DFT results

| compound | method | remark | result |
|---|---|---|---|
| Al(C2H5)* → Al* + C2H5* on the Al/Sc-terminated Al3Sc(111) surface | harmonic transition-state theory on r²SCAN+rVV10//rev-vdW-DF2 | the same calculation in rev-vdW-DF2 missed its lab check on barriers | log10 of the forward rate constant in s⁻¹ (200 °C) -0.3; log10 of the forward rate constant in s⁻¹ (300 °C) 2.0; log10 of the forward rate constant in s⁻¹ (400 °C) 3.7; log10 of the backward rate constant in s⁻¹ (300 °C, per site at unit coverages) 4.5 |
| CH3CH2CHCH2* → CH3CH2CHCH* + H* step on the Si-terminated PtSi(011) slab (axes b < a < c) | harmonic transition-state theory on rev-vdW-DF2 | this method missed its lab check on barriers | log10 of the forward rate constant in s⁻¹ (200 °C) -2.5; log10 of the forward rate constant in s⁻¹ (300 °C) 0.2; log10 of the forward rate constant in s⁻¹ (400 °C) 2.2; log10 of the backward rate constant in s⁻¹ (300 °C, per site at unit coverages) 0.8; log10 of the reaction probability per collision from the gas (300 °C) -2.5 |